Simulation summary

Formula & Case & Functional & Remark & min. Sn-O bond distance [Å] & Distance from Sn to its farthest bonded O neighbor [Å] & d(Sn–N) [Å] & Shortest Sn–O bond length to the surface [Å] & Longest Sn–O bond length to the surface [Å] & z coordinate relative to the highest non-hydrogen atom of the slab without adsorbate [Å] \\
\hline
α-cristobalite SiO$_{2}$(101) slab with single (Q3) silanols at a coverage of 4.9 nm⁻² & Sn atom (in C6H20HfN3O3Sn; bonded to 3 O and N, and to 2 O of the surface) of the adsorbed product of the step Sn-O-H* + Hf(NMe2)4 → Sn-O-Hf(NMe2)3* + HNMe2 (earlier: SnCl4 binds at O-H and loses Cl as HCl, then H2O replaces the grafted group's Cl with OH, releasing HCl (three times)), coverage 0.61 per nm² & r²SCAN+rVV10 & the product may have lower forms & 2.00 & 2.09 & 2.22 & 1.97 & 2.28 & 1.1 \\